LDA predicts that a neutral Al antisite on the Cu site (next to 2 Al and 10 Cu) in Cu₇Al (Fm-3m) (32-atom cell, Cu-rich) (remark: doubtful: it includes the strain energy of another functional's geometry) has a defect formation enthalpy ΔH_f of 0.25 eV.

TM predicts that a (10-10) slab of Zr₈NO₂ (about 12 Å thick (on the ordered crystal's own axes), with Se for the outermost O) has an electronic density of states near the Fermi level (within about 0.2 eV) of 0.944 states/eV per atom.

HSE06 gives a neutral vacant P site (site 1 of 2) in Ga₄NP₂As (Pm) (32-atom cell, from the pure elements) a defect formation enthalpy ΔH_f of 2.98 eV.

HSEsol predicts that the (100) surface of Zn3SSeTe (Imm2) (10.1 Å film) has a calculated E_gap of 2.33 eV.

PBEsol gives HfPtNi₄ (F-43m) an electronic density of states near the Fermi level (within about 0.4 eV) of 1.156 states/eV per atom.

vdW-DF-C09 gives Ta₄SeS₁₁ (Pm) (remark: doubtful: it includes the strain energy of another functional's geometry) a formation energy of -1.21 eV per atom.

BLYP gives Zr incorporated on the W sublattice in D019 WIr₃ (1 in 6) (remark: doubtful: it includes the strain energy of another functional's geometry) an energy of substitution of -2.04 eV.

PBEsol gives a neutral vacant Si site (site 4 of 4) in CrSi₄P₄ (P1) (36-atom cell) a mean outward relaxation of the nearest neighbours around the defect of -0.135 angstrom and a largest host-atom relaxation distance of 0.494 angstrom.